Simulation summary

formula, system, method, remark, absolute IR intensity A per cell (E-field perpendicular to the surface) [km/mol]
Si(111)–CH3 at 100% coverage of the Si atop sites, "band of the antisymmetric deformation of CH3 bonded to Si (18 modes per cell), lateral cell size 1.2 nm²", r2SCAN+rVV10, "not checked against measurements; this method's intensities are noisy on Si and Ge, and weak ones by twofold or more", 0.4